First-principles data

* hexagonal lanthanum oxide (P-3m1, #164), aluminum–hydrogen defect pair (Al_La–H_i), charge 0, spin 1/2, about C1 symmetry, nucleus: La with 7 O at 2.41 to 2.99 Å, 3.8 Å from the atom with the most spin: DD-PBE0 on HSE06 geometries (remark: this charge is never the stable one; the cell is far too small for this state; the isotropic part lacks core polarization) ¹³⁹La Fermi contact hyperfine coupling 29.5 MHz, anisotropic ¹³⁹La hyperfine coupling constant b (A∥ = a + 2b) 10.2 MHz